Simulation summary

compound  symmetry  case  experiment  theory  remark  calculated band-gap energy [eV]
YCo2B2  Fddd  on the lattice of YIr2B2  -  HISS+SOC  -  0.00
TaS2  R-3m  -3% uniaxial strain along [11-20], other dimensions held  -  r²SCAN+rVV10  -  0.00
MgHgCdS3  P3m1  -  -  LDA (VWN)  -  0.59
Nb8Cd  I4/mmm  -  -  HSE  -  0.00
WNi  Pmma  -  -  BLYP  -  0.00
MgBe4SSe4  R3m  +3% biaxial strain in the (10-10) plane  -  evGW@r²SCAN  -  3.37
YAlGaN3  Imm2  -  -  HSE  -  2.64
C10H20N6NiO8S2  P-1  -  -  DSH  -  7.09
Ti2InAl  P4/mmm  -  -  vdW-DF3-opt2  -  0.00
Ca2HfSe4  P2_1/m  -  -  GLLB-SC  -  3.56
La4AsPTe2  Pmm2  -2% biaxial strain in the (001) plane  -  r²SCAN+SOC  -  0.00
TaS3  P2_1/m  -  TaS3 (orthorhombic, C2221): band gap 0.14 eV (Peierls (CDW) gap, low-temperature state below 215 K, resistivity vs temperature)  HSE12s  doubtful: a missing or small moment may come from starting with too little spin, or none  0.00
Mo2CoAl3  R-3m  -  -  HSE  -  0.00
Nb4W2CoAg  R-3m  on the lattice of Nb4W2CoCu  -  GGA-PBEsol  -  0.00
RaIrNiSe6  P-6m2  -  -  HSE  -  0.00
TiCo2Sn  P4/mmm  -  -  HSE  doubtful  0.00
TiPdSi2  P4/mmm  +2% biaxial strain in the (001) plane, other dimensions held  -  r²SCAN  -  0.00
TiPd2  I4/mmm  at 20 GPa  -  HSE  -  0.00
Ir3Co4  R3m  +2% uniaxial strain along [1-100], other dimensions held  -  HSEsol  -  0.00
PbGe3SSe3  Cm  -  -  r²SCAN  doubtful: it relaxed to a cell whose proportions differ from the given one's by over 8%  0.65
Ru2CoAl3  P4/mmm  -  -  r²SCAN-L  -  0.00
Zr3Pd4In2  P-3m1  at 9 GPa  -  r²SCAN  -  0.00
Ti3Co2Cu  P4/mmm  +0.75% shear strain between [001] and [100]  -  HSE  -  0.00
CaCu4As2  P42/mnm  -  -  HSE  -  0.00